First-principles data

Crystal	Symmetry	Case	Method	Remark	Isotropic component of the ¹⁷⁷Hf hyperfine tensor [MHz]	Dipolar ¹⁷⁷Hf hyperfine coupling constant T (A∥ = a_iso + 2T) [MHz]
hafnium oxide	#29	F(O)-Sc(Hf) complex, charge -1, spin 1/2, on the O site with 3 Hf at a mean 2.10 Å, about C1 symmetry, nucleus: Hf with 7 O at 2.06 to 2.25 Å, 3.44 Å from the atom with the most spin	PBEsol on HSE06 geometries	hardly checked against measurements for such a metal; this charge is never the stable one; the electron may be partly the host's own; the orbital term is left out, and may be large; the isotropic part lacks core polarization	-6.52	2.32
ordered Hf0.5Zr0.5O2	#7	Ga(Hf)-V(O) complex, polar orthorhombic phase, Hf and Zr in alternate (001) planes, charge +2, spin 1/2, on the O site with 2 Hf and 1 Zr at a mean 2.11 Å, about C1 symmetry, nucleus: Hf with 7 O at 2.01 to 2.41 Å, 2.41 Å from the atom with the most spin	DD-PBE0 on HSE06 geometries	the isotropic part lacks core polarization	-9.00	-0.62
hafnon (hafnium silicate)	-	Si(Hf)-Ti(Hf) complex, charge -1, spin 1/2, about Cs symmetry, nucleus: Hf with 8 O at 2.13 to 2.33 Å, 3.47 Å from the atom with the most spin	HSE06	hardly checked against measurements for such a metal; the isotropic part lacks core polarization	11.9	0.48